Calculations on ZnAl4O7 (C2/c) with GW (G0W0 from r²SCAN) yield a calculated energy band gap of 7.2 eV. With HSE06, we obtain for CaMnI4 (C2/m, #12) a calculated energy band gap of 3.8 eV. Calculations on Ba2O(SO4) (C2/m, #12) with HSE06 yield a calculated energy band gap of 5.0 eV. With HSE06, we obtain for MgCo4O8 (C2, #5) a calculated energy band gap of 2.6 eV. With HSE06, we obtain for CeScI4 (P2/m) a calculated energy band gap of 0.0 eV. With r²SCAN, we obtain for LaIn2Ga (P4/mmm, #123) a calculated energy band gap of 0.0 eV. With HSE06, we obtain for C12H17N4O6P (Pmn21) a calculated energy band gap of 4.1 eV. With HSE06, we obtain for tin(IV) fluoride (I4/mmm, #139) a calculated energy band gap of 5.7 eV. With HSE06, we obtain for lithium lanthanum orthosilicate (P21/c, #14) a calculated energy band gap of 6.4 eV. With r²SCAN, we obtain for ScMgPd2 (P4/mmm, #123) a calculated energy band gap of 0.0 eV. Calculations on Rb2NaFeF6 (Fm-3m) with HSE06 yield a calculated energy band gap of 5.3 eV. With HSE06, we obtain for CrSbPoO6 (P-31c, #163) a calculated energy band gap of 3.5 eV. Calculations on C18H4CuF10N2O4 (P-1, #2) with HSE06 yield a calculated energy band gap of 3.4 eV. With r²SCAN, we obtain for Sr2PuHfN4 (P2/m, #10) a calculated energy band gap of 0.0 eV. With HSE06, we obtain for Rb3Sr(PO4)2 (C2/m) a calculated energy band gap of 1.2 eV. Calculations on K3Y3TeS8 (R-3m, #166) with HSE06 yield a calculated energy band gap of 2.5 eV. With HSE06, we obtain for CaMgSn (P4/nmm, #129) a calculated energy band gap of 0.1 eV. Calculations on Bi2S3 (C2/m) with HSE06 yield a calculated energy band gap of 1.2 eV. As measured, Bi2S3 (Pnma) has a band gap of 1.33 eV. With HSE06, we obtain for Na3Ni2FeO6 (C2/m, #12) a calculated energy band gap of 2.1 eV. With HSE06, we obtain for Ba4LaTiNb3O15 (P3m1, #156) a calculated energy band gap of 4.1 eV. Calculations on C26H32Cl2N4NiO2 (P-1, #2) with HSE06 yield a calculated energy band gap of 4.0 eV. With HSE06, we obtain for Cu4OF5 (Pmn21) a calculated energy band gap of 0.4 eV. With r²SCAN+rVV10, we obtain for C4H16N10O6S (P-1, #2) a calculated energy band gap of 4.2 eV. Calculations on Tb7NiI12 (R-3, #148) with r²SCAN+rVV10 (remark: 4f levels left out) yield a calculated energy band gap of 0.1 eV.